{"compound": "α-quartz SiO2", "space_group": "P3221", "system": "S on O's site next to a vacancy of Si, charge +2, atom: S with 3 O at 1.54 to 1.57 Å, part of the defect", "method": "r2SCAN ΔSCF", "remark": "such values missed their lab check, which had only other elements", "final-state screening term in ΔE_B(S 2p) relative to S_O(q = 0) [eV]": 0.49}
{"compound": "4H-carborundum", "space_group": "P6₃mc, hexagonal", "system": "C_Si-N_C complex, 4H polytype, charge +1, Cs symmetry, local vibrational mode: the 3rd highest of 3, mostly of atoms other than the defect's C and N, in a phonon gap", "method": "PBEsol at r2SCAN's lattice", "remark": "its lab check passed, but had no case like this", "harm. freq. [cm-1]": 639}